Simulation summary

GaInZnO₄ (space group No. 160), Nb atom occupying a Ga lattice site, at the chemical-potential limit giving the lowest formation energy, Δμ(Nb) = -2.75 eV, Δμ(Ga) = -0.8 eV (elemental references) by r²SCAN with HSE06 band edges (remark: not checked against measurements) -> defect formation energy at the valence band maximum (q = +2) -4.34 eV, E_form (E_F at midgap) -1.31 eV
MoN(CO)* → MoN* + CO* on the Mo/N-terminated β-Mo₂N(001) surface by r²SCAN+rVV10//rev-vdW-DF2 (remark: the same calculation in rev-vdW-DF2 missed its lab check; the saddle is mainly another motion than the bond's breaking) -> activation energy from the adsorbed reactant 0.28 eV
diffusion of the pair of substitutional Cr and a vacancy on Al sites along the (01-12) twin boundary in corundum Al2O3, with charge -3 by DD-PBE0 (remark: not checked against measurements; no finite-size charge correction) -> energy barrier to migration along [21̄1̄0] 1.71 eV, energy barrier to migration along [011̄1̄] 2.37 eV, lowest-direction migration energy relative to bulk -1.32 eV
adatom-bearing Ir(111), added Ir atom (originally bonded to 3 Ir) carrying 3 HCOO, surface area of 1.59 nm² per cell by r²SCAN+rVV10 (remark: a state may be metastable) -> Bader net atomic charge (NAC) of Ir 0.69 e, Q_Bader(ligands, total) -1.63 e, displacement of the Ir atom away from the surface -0.11 Å, length of the shortest bond between Ir and a surface atom 2.45 Å, number of unbroken bonds between the Ir atom and the surface 3